crystal & symmetry & system & method & softest optical mode frequency at q = 0 (negative if unstable) [1/cm] \\
\hline
Ca2ZnNi2 & Immm & +1.6% biaxial (100) strain at constant perpendicular cell length & HSEsol & 85.47 \\
carborundum (SiC) & P3m1 & - & HSE06 & 171.2 \\
Sc8Zr2ZnHg & I4/mmm & +1% strain applied along the [110] axis & PET-OMAD-S (machine-learned potential) & 59.51 \\
Co8N & Fm-3m & - & r²SCAN & 104.2 \\